ordered W0.2Mo0.8S2 (space group Cm), biaxial ε_∥ = +3%, (100) plane / GFN1-xTB (tight binding) / volume 18.2 Å³/atom
AgI (silver(I) iodide) (space group F-43m), biaxial ε_∥ = -1.5%, (001) plane / PBE+D4 / average electronic part of the relative permittivity 5.111 / isotropically averaged refractive index n(λ → ∞) 2.261; vs experiment: unstrained AgI (sphalerite, F-43m): refractive index = 2.22 (at 589 nm); unstrained AgI (zincblende, F-43m): electronic permittivity = 4.9